{"compound": "MgLuYAl", "space_group": "No. 216", "method": "LDA", "incompressibility [GPa]": 65}
{"compound": "CaMgAgGa", "space_group": "No. 216", "method": "PET-OMAD-S (machine-learned potential)", "incompressibility [GPa]": 48}
{"compound": "W2IrRh", "space_group": "No. 139", "method": "MACE-MPA-0 (machine-learned potential)", "incompressibility [GPa]": 340}
{"compound": "YCoBN", "space_group": "No. 129", "method": "MACE-MPA-0 (machine-learned potential)", "incompressibility [GPa]": 192}
{"compound": "Hg2OTe", "space_group": "No. 8", "method": "MACE-MPA-0 (machine-learned potential)", "incompressibility [GPa]": 43}
{"compound": "Y2Se2Te", "space_group": "No. 71", "method": "PBEsol", "incompressibility [GPa]": 41}
{"compound": "KGaGeSe4", "space_group": "I-4", "method": "PET-OMAD-S+D3(BJ) (machine-learned potential)", "incompressibility [GPa]": 20}
{"compound": "Co2NiSn4", "space_group": "No. 166", "method": "PBEsol", "incompressibility [GPa]": 121}
{"compound": "Ti3Ru2Ga", "space_group": "No. 123", "method": "HSE06", "incompressibility [GPa]": 193}
{"compound": "ordered LiSrP0.5Sb0.5", "space_group": "No. 187", "method": "PET-OMat-S (machine-learned potential)", "incompressibility [GPa]": 37}
{"compound": "Y2Au2Te", "space_group": "No. 187", "method": "MACE-MPA-0 (machine-learned potential)", "incompressibility [GPa]": 69}
{"compound": "Mg3GaN", "space_group": "No. 221", "method": "r2SCAN", "incompressibility [GPa]": 82}
{"compound": "HgBe3S2Se2", "space_group": "Cmm2", "method": "HISS", "incompressibility [GPa]": 83}
{"compound": "Sn2PbSi", "space_group": "No. 122", "method": "PBEsol", "incompressibility [GPa]": 45}
{"compound": "ordered ZnGe0.5Si0.5Sb0.5As1.5", "space_group": "No. 1", "method": "PBEsol", "incompressibility [GPa]": 66}
{"compound": "ordered HgS0.5Se0.25Te0.25", "space_group": "No. 82", "method": "LDA", "incompressibility [GPa]": 58}
{"compound": "Y2Sc6N", "space_group": "Fm-3m", "method": "PBEsol", "incompressibility [GPa]": 48}
{"compound": "LiTiRuBi", "space_group": "No. 216", "method": "PET-OMat-S+D3(BJ) (machine-learned potential)", "incompressibility [GPa]": 134}
{"compound": "KBeP", "space_group": "P-6m2", "method": "PBEsol", "incompressibility [GPa]": 49}
{"compound": "KCu3SSe", "space_group": "No. 156", "method": "PBEsol", "incompressibility [GPa]": 20}
{"compound": "In4GaBAs6", "space_group": "No. 21", "method": "PET-OMat-S (machine-learned potential)", "incompressibility [GPa]": 56}
{"compound": "MnSb2", "space_group": "I4/mcm", "method": "MACE-MPA-0 (machine-learned potential)", "incompressibility [GPa]": 50}
{"compound": "rock-salt YP", "space_group": "Fm-3m", "method": "PET-OMAD-S (machine-learned potential)", "incompressibility [GPa]": 93}
{"compound": "BaCoRhGe2", "space_group": "No. 119", "method": "PBEsol", "incompressibility [GPa]": 73}
{"compound": "Tl3BiSe4", "space_group": "I4/mmm", "method": "PET-MAD-S 1.6 (machine-learned potential)", "incompressibility [GPa]": 40}
{"compound": "In5N3As2", "space_group": "No. 5", "method": "PET-OMAD-S (machine-learned potential)", "incompressibility [GPa]": 91}
{"compound": "AgHgInSe3", "space_group": "Cm", "method": "PBEsol", "incompressibility [GPa]": 53}
{"compound": "SrGaTlS4", "space_group": "No. 125", "method": "HSE06", "incompressibility [GPa]": 33}
{"compound": "ordered In0.2Ga0.4Al0.4N", "space_group": "No. 119", "method": "PET-OMat-S (machine-learned potential)", "incompressibility [GPa]": 164}
{"compound": "rhombohedral cadmium metastannate", "method": "PBEsol", "incompressibility [GPa]": 144, "experiment": "CdSnO3 (phase not stated): bulk modulus = 185 GPa"}
{"compound": "Lu2Zn2AsSbO2", "space_group": "No. 99", "method": "PET-MAD-S 1.6 (machine-learned potential)", "incompressibility [GPa]": 78}
{"compound": "Sn2SiN4", "space_group": "No. 11", "method": "PET-MAD-S 1.6 (machine-learned potential)", "incompressibility [GPa]": 158}